DFT results

intermediate in the aqueous cleavage of the Ge-H bond of GeH(GeH3)2-H (a cluster model of germanium) by OH⁻, 4 further explicit waters, etchant at 1 mol/L, direct path with no adduct; at this point: with the bond broken and a new group on the center by ωB97M-V/SMD//B3LYP-D4 → net atomic charge of the germanium centre from intrinsic atomic orbitals 0.57 e, leaving H atom charge (IAO) -0.54 e, Wiberg bond index of the newly formed Ge–O bond 0.75